gaseous BMe2Br, name: bromodimethylborane; G0W0@ωB97X-D3(BJ)//ωB97X-D3(BJ) (remark: not checked against measurements); ionisation energy of occupied level 10, counted from the highest, degenerate levels grouped 22.6 eV; ionisation energy of occupied level 11, counted from the highest, degenerate levels grouped 23.2 eV; ionisation energy of occupied level 12, counted from the highest, degenerate levels grouped 24.2 eV
gaseous Si(vinyl)Cl, name: chloro(vinyl)silicon; G0W0@ωB97X-D3(BJ)//ωB97X-D3(BJ) (remark: not checked against measurements); ionisation energy of occupied level 10, counted from the highest, degenerate levels grouped 24.8 eV; ionisation energy of occupied level 11, counted from the highest, degenerate levels grouped 25.1 eV